Relaxed structures from a DFT study of these cases:
- an N dangling bond (backed by three Ga) with Se in place of the N near the interface of Al2SiO5 on GaN(0001)
- an N dangling bond (backed by three Ga) near the interface of Al2SiO5 on GaN(0001)

They can include metastable forms and reference structures, such as a clean host or a free molecule. Learned potentials proposed many of the starting structures, and made any amorphous part.

A periodic cell (Al30Ga75H3N74O76SeSi15), relaxed in r2SCAN:
274
Lattice="11.4785 0 0 -0.4415 11.47 0 0.5053 -0.5656 23.5528" pbc="T T T"
N 4.96 6.324 0.001
N 1.038 10.141 0.018
N 3.574 0.897 0.092
N 0.479 1.675 0.057
N 2.755 3.951 0.063
N 10.346 7.881 0.075
N 7.238 8.652 0.064
N 9.42 10.85 0.073
Ga 8.485 0.675 0.504
Ga 5.357 1.44 0.523
Ga 7.513 3.575 0.496
Ga 3.621 7.579 0.516
Ga 10.658 2.98 0.609
Ga 4.516 4.535 0.59
Ga 1.488 5.269 0.625
Ga 10.028 6.035 0.611
Ga 5.861 9.874 0.568
Ga 2.833 10.56 0.603
Ga 2.257 2.208 0.676
Ga 6.606 6.953 0.69
Ga 0.628 8.359 0.671
Ga 8.959 9.076 0.719
Ga -0.298 11.384 0.69
N 8.481 0.674 2.485
N 5.406 1.435 2.502
N 7.594 3.721 2.473
N 3.624 7.571 2.528
N 5.85 9.877 2.541
N 2.295 2.197 2.617
N 10.678 2.97 2.569
N 4.522 4.504 2.564
N 1.445 5.287 2.583
N 9.841 6.035 2.552
N 6.722 6.819 2.612
N 0.573 8.335 2.602
N 8.956 9.094 2.639
N 2.766 10.608 2.569
N -0.332 11.373 2.62
Ga 8.05 5.511 3.137
Ga 6.724 0.181 3.179
Ga 3.642 0.923 3.194
Ga 0.529 1.7 3.229
Ga 8.91 2.459 3.163
Ga 5.835 3.224 3.161
Ga 2.761 3.991 3.2
Ga 11.156 4.749 3.196
Ga 4.939 6.291 3.183
Ga 1.894 7.058 3.227
Ga 10.283 7.816 3.229
Ga 7.168 8.606 3.219
Ga 4.087 9.339 3.19
Ga 1.012 10.117 3.241
Ga 9.368 10.893 3.219
N 6.724 0.178 5.14
N 8.922 2.461 5.124
N 5.836 3.228 5.124
N 11.145 4.752 5.149
N 8.049 5.516 5.112
N 4.946 6.288 5.14
N 3.631 0.928 5.159
N 0.535 1.694 5.184
N 2.746 3.986 5.16
N 1.871 7.057 5.177
N 10.267 7.822 5.175
N 7.161 8.593 5.167
N 4.076 9.347 5.154
N 0.988 10.119 5.19
N 9.367 10.887 5.168
Ga 11.573 -0.088 5.821
Ga 8.484 0.688 5.79
Ga 5.394 1.451 5.775
Ga 2.308 2.205 5.803
Ga 10.686 2.973 5.78
Ga 7.6 3.735 5.758
Ga 4.511 4.506 5.773
Ga 1.431 5.267 5.789
Ga 9.814 6.027 5.761
Ga 6.714 6.794 5.759
Ga 3.642 7.563 5.797
Ga 0.555 8.335 5.817
Ga 8.928 9.097 5.795
Ga 5.834 9.864 5.794
Ga 2.756 10.616 5.817
N 8.49 0.688 7.742
N 5.382 1.457 7.727
N 10.691 2.972 7.737
N 7.598 3.731 7.717
N 4.496 4.506 7.73
N 1.429 5.27 7.742
N 9.821 6.031 7.71
N 6.701 6.795 7.718
N 3.637 7.556 7.742
N 8.923 9.092 7.749
N 5.827 9.866 7.747
N 11.557 -0.094 7.787
N 2.298 2.199 7.777
N 0.557 8.348 7.772
N 2.741 10.61 7.784
Ga 8.044 5.53 8.308
Ga 6.714 0.191 8.351
Ga 3.638 0.922 8.395
Ga 0.519 1.693 8.392
Ga 8.93 2.471 8.374
Ga 5.819 3.244 8.357
Ga 2.743 3.997 8.389
Ga 11.143 4.757 8.351
Ga 4.939 6.277 8.397
Ga 1.88 7.054 8.385
Ga 10.261 7.817 8.354
Ga 7.15 8.577 8.369
Ga 4.071 9.32 8.41
Ga 0.973 10.13 8.446
Ga 9.34 10.868 8.417
N 8.058 5.545 10.237
N 6.709 0.218 10.282
N 8.939 2.489 10.343
N 5.807 3.262 10.306
N 11.155 4.754 10.307
N 1.878 7.056 10.322
N 10.28 7.807 10.292
N 7.133 8.569 10.319
N 3.639 0.911 10.369
N 0.5 1.686 10.367
N 2.723 3.991 10.367
N 4.923 6.258 10.36
N 4.069 9.292 10.355
N 9.293 10.863 10.391
N 0.946 10.159 10.455
Ga 5.405 1.464 10.934
Ga 2.288 2.187 10.896
Ga 7.587 3.793 10.859
Ga 9.815 6.036 10.852
Ga 6.702 6.775 10.894
Ga 0.551 8.317 10.931
Ga 5.83 9.882 10.92
Ga 11.464 -0.073 11.038
Ga 8.434 0.716 10.976
Ga 10.694 3.003 10.97
Ga 4.487 4.501 11.031
Ga 1.421 5.299 10.955
Ga 8.903 9.025 11.007
Ga 2.782 10.577 11.021
Ga 3.623 7.529 11.103
H 9.062 8.764 12.501
O 5.912 10.342 12.646
O 7.566 3.834 12.71
O 9.779 5.681 12.704
O 6.817 6.401 12.683
O 5.47 1.828 12.797
O 2.259 1.966 12.773
O 0.828 8.168 12.76
O 3.146 10.324 12.793
O 11.033 0.362 12.895
O 8.326 1.073 12.86
O 11.119 3.152 12.88
O 4.123 4.143 12.89
O 1.171 5.462 12.855
O 3.521 7.107 12.886
Al 7.116 2.277 13.438
Al 0.59 1.743 13.494
Al 11.13 4.832 13.482
Al 8.179 5.442 13.515
Al 3.881 2.194 13.604
Al 2.101 6.698 13.78
Al 9.467 0.15 13.913
Si 6.374 10.056 14.131
O 8.059 10.079 14.071
Si 0.419 8.826 14.181
Al 6.295 7.012 14.289
O 1.125 10.289 14.332
Si 2.711 10.704 14.259
Si 4.205 4.749 14.416
O 3.735 0.726 14.626
O 5.873 8.616 14.633
O 10.382 8.854 14.567
O 8.065 7.017 14.653
O 5.505 5.553 14.836
O 8.756 4.469 14.864
Al 8.721 8.625 14.969
O 7.076 2.401 15.121
O 3.954 3.238 15.106
O 2.907 5.542 15.076
O 1.111 7.589 15.08
O 6.39 -0.309 15.205
O 0.868 1.67 15.151
O 11.202 5.236 15.257
O 9.753 0.719 15.493
O 3.303 10.105 15.697
Si 9.771 4.718 16.02
Al 5.023 -0.005 16.164
Al 0.08 6.743 16.44
Al 0.999 0.744 16.54
O 8.437 9.229 16.521
Si 6.648 2.467 16.626
O 5.181 1.689 16.794
Al 3.459 2.51 16.789
O 10.119 3.318 16.793
O 1.8 3.505 16.915
Al 2.783 5.107 16.933
O 0.695 10.502 16.868
O 9.706 6.066 16.959
Al 9.436 1.242 17.073
O 2.686 0.907 17.164
O 6.615 3.909 17.312
Al 2.556 10.513 17.315
O 1.483 6.214 17.402
O 11.115 8.116 17.418
O 7.72 1.601 17.584
Al 0.24 3.209 17.628
O 3.931 6.603 17.656
O 3.959 3.958 17.763
O 6.775 6.887 17.774
O 11.376 1.384 17.875
O 4.22 10.752 17.891
Si 0.345 9.372 18.013
Si 8.252 9.646 18.031
O 9.512 -0.291 18.215
O 1.997 9.022 18.198
Al 8.509 6.704 18.273
O 6.787 10.158 18.379
Si 5.356 6.898 18.507
Al 2.46 7.318 18.458
Al 5.487 4.069 18.634
O 8.722 8.352 18.892
O 11.366 4.173 19.012
Al 5.267 9.955 19.051
Al 10.832 0.172 19.293
O 8.87 5.287 19.333
O 4.826 8.258 19.278
O 11.274 10.175 19.256
Al 7.549 1.965 19.441
O 9.231 2.565 19.376
O 5.467 5.61 19.541
O 5.938 2.659 19.589
Si 9.876 4.089 19.648
O 2.052 6.969 20.041
O 7.882 0.594 20.597
O 10.748 0.941 20.895
O 5.507 10.2 20.872
O 10.318 3.692 21.213
O 1.712 -0.355 21.29
O 1.567 2.573 21.298
O 7.587 2.84 21.253
O 2.396 4.72 21.321
O 9.47 7.317 21.319
O 6.34 7.45 21.335
O 3.02 9.235 21.266
Al 9.32 2.084 21.43
O 0.35 8.61 21.437
O 8.096 9.737 21.367
O 4.509 1.863 21.482
Si 5.923 2.75 21.526
O 5.071 4.168 21.504
Al 5.462 5.891 21.544
O 0.381 6.008 21.525
Si 2.354 6.346 21.497
O 3.971 6.816 21.514
Al 4.643 8.54 21.478
Si 6.931 10.809 21.501
Al 0.59 4.159 21.61
Al 0.881 1.049 21.746
Al 3.305 3.205 21.728
Al 7.947 8.047 21.709
Si 1.579 9.634 21.789
Si 10.949 7.32 21.87
H 4.081 0.435 22.621
H 9.913 10.211 22.606
Se 8.542 5.032 22.987
N 7.205 -0.368 23.276
N 9.43 1.852 23.359
N 6.234 2.621 23.413
N 2.319 6.52 23.397
N 11.76 4.135 23.533
N 4.657 8.78 23.455

A periodic cell (Al30Ga75H3N74O76SeSi15, charge +1, net moment 1 μB), relaxed in HSE06:
274
Lattice="11.4785 0 0 -0.4415 11.47 0 0.5053 -0.5656 23.5528" pbc="T T T"
N 7.254 8.668 0.042
N 1.045 10.155 0.044
N 3.594 0.918 0.07
N 0.493 1.672 0.059
N 2.741 3.952 0.101
N 10.357 7.889 0.064
N 9.43 10.864 0.074
N 4.916 6.304 0.406
Ga 8.505 0.701 0.491
Ga 5.386 1.445 0.527
Ga 7.55 3.588 0.542
Ga 10.706 2.998 0.649
Ga 10.024 6.05 0.634
Ga 3.567 7.621 0.604
Ga 5.897 9.894 0.597
Ga 2.832 10.589 0.645
Ga 2.257 2.191 0.714
Ga 4.512 4.439 0.666
Ga 1.493 5.294 0.662
Ga 6.678 6.974 0.716
Ga 0.628 8.37 0.683
Ga 8.975 9.093 0.723
Ga -0.297 11.391 0.719
N 8.493 0.688 2.476
N 5.417 1.436 2.504
N 7.613 3.732 2.501
N 2.307 2.197 2.635
N 10.706 2.984 2.591
N 4.525 4.487 2.619
N 1.457 5.302 2.604
N 9.855 6.048 2.565
N 6.747 6.832 2.631
N 3.625 7.588 2.582
N 0.584 8.344 2.608
N 8.968 9.104 2.638
N 5.871 9.888 2.553
N 2.777 10.624 2.589
N -0.322 11.382 2.636
Ga 6.743 0.193 3.196
Ga 3.66 0.934 3.228
Ga 8.932 2.466 3.18
Ga 5.856 3.216 3.194
Ga 2.759 3.993 3.24
Ga 11.167 4.765 3.225
Ga 8.07 5.519 3.17
Ga 4.955 6.292 3.208
Ga 10.293 7.829 3.248
Ga 7.187 8.62 3.248
Ga 4.105 9.362 3.222
Ga 9.375 10.903 3.232
Ga 0.542 1.703 3.262
Ga 1.892 7.07 3.27
Ga 1.02 10.125 3.265
N 6.736 0.186 5.148
N 8.936 2.466 5.13
N 5.85 3.231 5.141
N 8.062 5.526 5.128
N 3.644 0.937 5.176
N 0.548 1.699 5.202
N 2.751 3.993 5.183
N 11.155 4.764 5.163
N 4.958 6.298 5.153
N 1.879 7.069 5.202
N 10.28 7.834 5.185
N 7.173 8.604 5.183
N 4.088 9.361 5.171
N 1.001 10.127 5.202
N 9.378 10.895 5.174
Ga 11.584 -0.084 5.843
Ga 8.497 0.695 5.805
Ga 5.406 1.456 5.798
Ga 2.318 2.211 5.829
Ga 10.697 2.981 5.794
Ga 7.614 3.741 5.774
Ga 4.523 4.512 5.787
Ga 1.439 5.277 5.814
Ga 9.827 6.04 5.782
Ga 6.726 6.803 5.777
Ga 3.655 7.576 5.819
Ga 0.564 8.349 5.845
Ga 8.941 9.107 5.814
Ga 5.844 9.875 5.818
Ga 2.766 10.626 5.844
N 8.499 0.692 7.749
N 5.388 1.463 7.738
N 10.699 2.98 7.739
N 7.607 3.738 7.721
N 4.508 4.516 7.732
N 9.833 6.043 7.72
N 6.711 6.804 7.724
N 11.57 -0.091 7.801
N 2.307 2.207 7.788
N 1.437 5.282 7.753
N 3.647 7.572 7.757
N 0.568 8.364 7.79
N 8.935 9.099 7.76
N 5.831 9.874 7.763
N 2.751 10.62 7.801
Ga 8.054 5.538 8.312
Ga 6.721 0.2 8.363
Ga 3.644 0.93 8.417
Ga 0.525 1.7 8.398
Ga 8.939 2.478 8.377
Ga 5.827 3.251 8.363
Ga 2.753 4.009 8.392
Ga 11.152 4.763 8.358
Ga 4.948 6.287 8.402
Ga 1.889 7.067 8.399
Ga 10.277 7.827 8.373
Ga 7.159 8.586 8.377
Ga 4.073 9.335 8.446
Ga 9.352 10.874 8.429
Ga 0.991 10.142 8.483
N 8.067 5.549 10.234
N 6.709 0.228 10.286
N 8.945 2.494 10.334
N 5.812 3.266 10.304
N 11.16 4.756 10.303
N 1.887 7.064 10.328
N 10.304 7.813 10.307
N 7.141 8.575 10.318
N 3.635 0.927 10.379
N 0.5 1.694 10.359
N 2.732 4.008 10.354
N 4.933 6.267 10.355
N 4.065 9.31 10.397
N 9.304 10.865 10.397
N 0.972 10.172 10.494
Ga 7.592 3.793 10.849
Ga 9.825 6.039 10.848
Ga 5.4 1.472 10.94
Ga 2.281 2.21 10.885
Ga 1.425 5.305 10.945
Ga 6.712 6.78 10.885
Ga 5.841 9.89 10.923
Ga 11.476 -0.062 11.044
Ga 8.44 0.721 10.965
Ga 10.696 3.007 10.968
Ga 4.495 4.511 11.019
Ga 0.574 8.327 10.959
Ga 8.912 9.027 11.005
Ga 3.632 7.527 11.108
Ga 2.805 10.609 11.108
H 9.066 8.715 12.496
O 5.955 10.335 12.644
O 2.221 2.079 12.749
O 7.554 3.822 12.694
O 9.775 5.66 12.688
O 6.822 6.4 12.668
O 8.333 1.077 12.834
O 5.444 1.821 12.802
O 1.154 5.474 12.834
O 0.926 8.194 12.786
O 11.056 0.367 12.89
O 11.098 3.152 12.873
O 4.146 4.166 12.875
O 3.53 7.094 12.884
O 3.256 10.557 12.887
Al 7.104 2.26 13.414
Al 0.591 1.762 13.498
Al 11.129 4.827 13.461
Al 8.173 5.433 13.481
Al 3.855 2.256 13.583
Al 2.099 6.691 13.76
Al 9.48 0.163 13.887
O 8.1 10.079 14.024
Si 6.418 10.059 14.123
Si 0.513 8.839 14.214
Al 6.346 7.039 14.273
Si 4.243 4.787 14.394
O 1.301 10.23 14.446
Si 2.823 10.853 14.385
O 10.462 8.931 14.526
O 8.121 7.043 14.588
O 5.912 8.629 14.644
O 3.429 0.955 14.705
O 5.513 5.619 14.824
O 8.679 4.485 14.866
Al 8.801 8.638 14.873
O 2.892 5.502 15.026
O 7.115 2.331 15.094
O 4.081 3.279 15.097
O 1.102 7.543 15.097
O 6.458 -0.325 15.217
O 0.717 1.637 15.169
O 11.162 5.207 15.238
O 9.682 0.68 15.486
O 3.503 10.294 15.823
Si 9.727 4.717 15.984
Al 11.542 6.714 16.444
Al 0.968 0.716 16.541
O 8.525 9.176 16.459
Al 5.522 -0.347 16.647
Al 3.502 2.336 16.624
Si 6.632 2.393 16.571
O 5.246 1.501 16.83
O 10.047 3.302 16.759
O 1.735 3.448 16.782
Al 2.715 4.984 16.845
O 9.689 6.067 16.925
O 0.696 10.482 16.877
Al 9.428 1.316 17.018
O 6.52 3.853 17.188
O 2.599 0.914 17.271
O 1.454 6.134 17.391
Al 2.577 10.591 17.366
Al 11.681 3.181 17.533
O 3.879 6.554 17.476
O 11.112 8.07 17.476
O 7.729 1.629 17.587
O 6.763 6.777 17.551
O 3.881 3.812 17.701
O 11.265 1.352 17.845
Si 8.119 9.681 17.883
O 6.524 10.172 17.897
Si 0.353 9.355 18.01
O 9.365 -0.317 18.227
Al 8.46 6.728 18.173
Si 5.324 6.856 18.216
O 1.997 8.993 18.18
O 4.14 10.743 18.19
Al 2.449 7.266 18.382
Al 5.421 3.979 18.5
O 11.333 4.156 18.917
O 8.405 8.402 18.855
O 4.914 8.157 19.087
Al 5.3 9.853 19.125
O 11.232 10.176 19.229
Al 10.734 0.137 19.253
O 8.855 5.329 19.282
O 5.379 5.578 19.305
O 9.212 2.591 19.422
Al 7.548 1.919 19.453
Si 9.863 4.123 19.578
O 6.091 2.883 19.683
O 2.229 6.912 20.014
O 7.417 0.359 20.259
O 10.707 0.927 20.885
O 5.489 9.985 20.928
Al 5.563 5.997 21.01
O 10.347 3.799 21.171
O 1.764 -0.352 21.305
O 1.476 2.576 21.332
O 2.449 4.707 21.348
O 9.516 7.354 21.283
O 6.403 7.479 21.304
O 3.024 9.138 21.349
O 7.697 2.503 21.358
O 0.374 8.629 21.432
O 8.12 9.806 21.369
O 4.561 2.242 21.463
Al 9.464 2.216 21.488
O 0.461 6.053 21.506
Si 2.426 6.343 21.504
Si 6.867 10.784 21.468
Si 6.079 2.916 21.574
Al 0.585 4.217 21.638
O 4.088 6.742 21.596
Al 0.844 1.008 21.748
O 5.844 4.509 21.736
Al 8.002 8.1 21.677
Al 4.644 8.507 21.655
Al 3.13 3.143 21.808
Si 1.597 9.632 21.822
Si 10.985 7.338 21.865
H 4.064 0.399 22.604
H 9.925 10.223 22.609
Se 8.551 5.04 22.984
N 7.208 -0.351 23.246
N 9.5 1.894 23.397
N 2.339 6.539 23.399
N 6.274 2.631 23.463
N 11.773 4.166 23.544
N 4.67 8.783 23.544

A periodic cell (Al30Ga75H3N74O76SeSi15), relaxed in HSE06:
274
Lattice="11.4785 0 0 -0.4415 11.47 0 0.5053 -0.5656 23.5528" pbc="T T T"
N 4.955 6.324 0.012
N 1.034 10.142 0.031
N 3.571 0.901 0.099
N 0.476 1.675 0.065
N 2.753 3.953 0.077
N 10.343 7.881 0.086
N 7.234 8.65 0.079
N 9.415 10.85 0.082
Ga 8.48 0.675 0.505
Ga 5.355 1.442 0.527
Ga 7.513 3.575 0.498
Ga 3.616 7.58 0.521
Ga 10.656 2.98 0.614
Ga 4.515 4.534 0.595
Ga 1.487 5.272 0.63
Ga 10.024 6.037 0.62
Ga 5.857 9.876 0.573
Ga 2.829 10.564 0.608
Ga 2.254 2.208 0.683
Ga 6.601 6.951 0.696
Ga 0.626 8.36 0.677
Ga 8.955 9.077 0.727
Ga -0.304 11.385 0.696
N 8.477 0.676 2.487
N 5.403 1.436 2.506
N 7.592 3.722 2.475
N 3.621 7.573 2.532
N 5.847 9.879 2.544
N 2.292 2.198 2.623
N 10.675 2.972 2.572
N 4.52 4.504 2.569
N 1.442 5.289 2.588
N 9.838 6.036 2.558
N 6.719 6.82 2.616
N 0.57 8.337 2.608
N 8.953 9.096 2.646
N 2.763 10.611 2.574
N -0.336 11.375 2.625
Ga 8.047 5.511 3.139
Ga 6.721 0.182 3.181
Ga 3.64 0.925 3.197
Ga 0.526 1.702 3.231
Ga 8.908 2.46 3.164
Ga 5.833 3.225 3.163
Ga 2.759 3.992 3.201
Ga 11.154 4.75 3.198
Ga 4.935 6.292 3.185
Ga 1.891 7.06 3.23
Ga 10.28 7.817 3.232
Ga 7.164 8.607 3.221
Ga 4.084 9.341 3.192
Ga 1.009 10.119 3.243
Ga 9.364 10.895 3.221
N 6.721 0.179 5.141
N 8.919 2.462 5.124
N 5.834 3.229 5.125
N 11.142 4.754 5.149
N 8.046 5.517 5.113
N 4.943 6.289 5.141
N 3.629 0.93 5.161
N 0.533 1.696 5.185
N 2.744 3.987 5.161
N 1.869 7.059 5.178
N 10.264 7.824 5.177
N 7.158 8.594 5.168
N 4.072 9.349 5.155
N 0.985 10.121 5.191
N 9.364 10.89 5.169
Ga 11.57 -0.086 5.82
Ga 8.481 0.69 5.789
Ga 5.392 1.453 5.775
Ga 2.305 2.207 5.801
Ga 10.683 2.974 5.778
Ga 7.597 3.737 5.757
Ga 4.509 4.507 5.772
Ga 1.429 5.268 5.787
Ga 9.811 6.028 5.76
Ga 6.711 6.795 5.757
Ga 3.639 7.565 5.796
Ga 0.553 8.337 5.816
Ga 8.925 9.099 5.793
Ga 5.83 9.866 5.792
Ga 2.754 10.619 5.816
N 8.486 0.691 7.74
N 5.38 1.459 7.726
N 10.688 2.974 7.735
N 7.595 3.732 7.715
N 4.495 4.507 7.728
N 1.426 5.271 7.739
N 9.819 6.033 7.707
N 6.698 6.796 7.715
N 3.635 7.558 7.739
N 8.92 9.095 7.746
N 5.824 9.869 7.745
N 11.555 -0.091 7.784
N 2.296 2.201 7.774
N 0.553 8.35 7.768
N 2.739 10.613 7.782
Ga 6.711 0.193 8.348
Ga 11.141 4.758 8.345
Ga 8.041 5.531 8.302
Ga 10.258 7.819 8.348
Ga 3.636 0.925 8.392
Ga 0.518 1.695 8.387
Ga 8.927 2.474 8.371
Ga 5.818 3.246 8.354
Ga 2.74 3.999 8.385
Ga 4.937 6.279 8.392
Ga 1.877 7.056 8.378
Ga 7.147 8.579 8.363
Ga 4.068 9.323 8.406
Ga 0.97 10.132 8.441
Ga 9.338 10.872 8.41
N 8.056 5.544 10.23
N 6.706 0.221 10.279
N 8.939 2.493 10.339
N 5.806 3.264 10.303
N 11.153 4.755 10.299
N 1.873 7.057 10.313
N 10.278 7.808 10.284
N 7.129 8.57 10.311
N 3.638 0.916 10.364
N 0.5 1.69 10.361
N 2.72 3.993 10.361
N 4.922 6.258 10.355
N 4.065 9.293 10.351
N 0.942 10.163 10.447
N 9.291 10.87 10.382
Ga 9.813 6.037 10.841
Ga 5.403 1.468 10.931
Ga 2.286 2.19 10.892
Ga 7.586 3.794 10.857
Ga 1.417 5.302 10.947
Ga 6.703 6.775 10.885
Ga 0.548 8.32 10.923
Ga 5.827 9.883 10.911
Ga 11.462 -0.067 11.029
Ga 8.432 0.721 10.968
Ga 10.695 3.006 10.964
Ga 4.483 4.501 11.023
Ga 8.9 9.03 10.991
Ga 2.778 10.581 11.013
Ga 3.617 7.527 11.091
H 9.061 8.78 12.493
O 5.915 10.328 12.64
O 7.567 3.833 12.708
O 9.779 5.678 12.688
O 6.83 6.403 12.673
O 0.825 8.173 12.75
O 5.47 1.835 12.794
O 2.258 1.972 12.768
O 1.164 5.465 12.844
O 3.134 10.347 12.788
O 11.03 0.372 12.886
O 8.322 1.076 12.853
O 11.126 3.157 12.872
O 4.12 4.143 12.884
O 3.51 7.102 12.87
Al 7.116 2.28 13.441
Al 0.591 1.747 13.49
Al 11.125 4.835 13.475
Al 8.187 5.443 13.506
Al 3.88 2.198 13.6
Al 2.099 6.692 13.769
Al 9.465 0.158 13.904
Si 6.378 10.053 14.123
O 8.062 10.084 14.068
Si 0.421 8.82 14.173
Al 6.306 7.01 14.275
O 1.129 10.277 14.336
Si 2.708 10.711 14.257
Si 4.205 4.75 14.406
O 3.729 0.732 14.623
O 8.07 7.015 14.642
O 5.891 8.612 14.623
O 10.385 8.841 14.557
O 8.783 4.475 14.85
O 5.504 5.557 14.815
Al 8.723 8.625 14.959
O 0.866 1.657 15.146
O 7.085 2.401 15.126
O 3.96 3.242 15.099
O 2.911 5.539 15.07
O 1.116 7.584 15.065
O 6.385 -0.316 15.194
O 11.213 5.247 15.247
O 9.744 0.722 15.483
O 3.308 10.115 15.69
Si 9.79 4.728 16.011
Al 5.025 -0.006 16.157
Al 0.095 6.747 16.432
Al 1.018 0.748 16.541
O 8.439 9.224 16.512
Si 6.658 2.46 16.63
O 5.191 1.684 16.789
Al 3.469 2.51 16.781
O 10.134 3.337 16.789
O 1.808 3.496 16.912
Al 2.79 5.102 16.928
O 0.719 10.509 16.875
O 9.717 6.072 16.951
Al 9.434 1.206 17.07
O 2.703 0.909 17.163
O 6.616 3.896 17.323
Al 2.57 10.511 17.313
O 1.493 6.212 17.396
O 11.139 8.123 17.405
O 7.731 1.6 17.592
Al 0.243 3.204 17.618
O 3.935 6.593 17.666
O 3.964 3.953 17.756
O 6.78 6.872 17.798
O 11.371 1.377 17.863
O 4.234 10.743 17.885
Si 0.365 9.375 18.01
Si 8.26 9.628 18.023
O 9.518 -0.307 18.212
O 2.011 9.018 18.196
Al 8.52 6.692 18.27
O 6.799 10.133 18.383
Si 5.358 6.886 18.52
Al 2.466 7.311 18.463
Al 5.485 4.062 18.638
O 8.743 8.338 18.877
O 11.381 4.146 19.018
Al 5.277 9.94 19.049
O 11.288 10.178 19.247
Al 10.836 0.168 19.29
O 8.899 5.281 19.326
O 4.828 8.248 19.28
O 9.231 2.562 19.398
Al 7.549 1.964 19.455
O 5.461 5.599 19.55
O 5.941 2.662 19.604
Si 9.892 4.079 19.648
O 2.055 6.963 20.045
O 7.869 0.584 20.597
O 10.752 0.942 20.891
O 5.504 10.19 20.871
O 10.327 3.697 21.217
O 1.702 -0.36 21.306
O 1.572 2.575 21.318
O 7.587 2.828 21.264
O 2.393 4.72 21.339
O 9.468 7.319 21.338
O 3.014 9.233 21.285
Al 9.328 2.091 21.433
O 6.334 7.444 21.352
O 8.084 9.727 21.379
O 4.511 1.87 21.495
Si 5.924 2.752 21.536
O 5.071 4.169 21.518
O 0.391 6.014 21.541
Si 2.343 6.347 21.506
O 3.963 6.817 21.525
Al 4.636 8.54 21.492
O 0.349 8.607 21.453
Si 6.924 10.802 21.503
Al 0.595 4.159 21.628
Al 5.451 5.892 21.561
Al 3.307 3.209 21.745
Al 7.94 8.04 21.73
Al 0.88 1.05 21.753
Si 1.575 9.633 21.804
Si 10.947 7.32 21.885
H 4.079 0.444 22.63
H 9.908 10.207 22.618
Se 8.542 5.033 22.989
N 7.201 -0.37 23.279
N 9.431 1.852 23.363
N 6.235 2.623 23.42
N 2.316 6.522 23.406
N 11.757 4.137 23.545
N 4.652 8.781 23.466
